## Ru(0001) surface covered by a quarter monolayer of oxygen on hcp sites in a (2×2) pattern, reaction MoOCl4 → MoOCl3* + Cl*, cell footprint 1.01 nm², gas pressure set to 10 Pa
transition-state theory on optB88-vdW//r2SCAN+rVV10 results
remark: r2SCAN+rVV10 missed its lab check on sticking probabilities; an upper limit; no saddle was found
log10 of the reaction probability per collision (250 °C): 0.0

## the gas-phase ligand exchange MoO2I2 + Al(CH3)3 → MoO2(CH3)I + Al(CH3)2I
transition-state theory with Eckart tunneling on ωB97M-V//ωB97X-D3(BJ) results
remark: not checked against measurements; overstated, as the saddle lies below the reactants
log10 of the reaction probability per collision (100 °C, high-pressure limit): -2.3
log10 of the reaction probability per collision (200 °C, high-pressure limit): -3.2
log10 of the reaction probability per collision (300 °C, high-pressure limit): -3.7
log10 of the reaction probability per collision (400 °C, high-pressure limit): -4.0

## formation of PtH(CH3)2(OH) from Pt(CH3)2 and H2O by gas-phase oxidative addition
transition-state theory with Eckart tunneling on ωB97M-V//ωB97X-D3(BJ) results
remark: this method missed its lab check on rates; may be far slower at low pressure
log10 of the reaction probability per collision (100 °C, high-pressure limit): -14.7
log10 of the reaction probability per collision (200 °C, high-pressure limit): -12.4
log10 of the reaction probability per collision (300 °C, high-pressure limit): -10.9
log10 of the reaction probability per collision (400 °C, high-pressure limit): -9.8

## amorphous Ta2O5 with 4.7 OH per 100 Å² of surface, reaction O-H* + Hf(NMe2)4 → O-Hf(NMe2)3* + HNMe2 (Hf(NMe2)4 = tetrakis(dimethylamido)hafnium) at a full inhibitor layer of ethanol (bound by EtOH + OH* → C2H5O* + H2O; 4.7 per nm²), less one molecule per cell,, cell footprint 1.27 nm², gas pressure set to 10 Pa
transition-state theory on ωB97M-V//r2SCAN+rVV10 results
remark: not checked against measurements; an upper limit; one patch of a glass that a learned potential made; the slab has a lower form; with estimated vibrations
log10 of the reaction probability per collision (250 °C): 0.0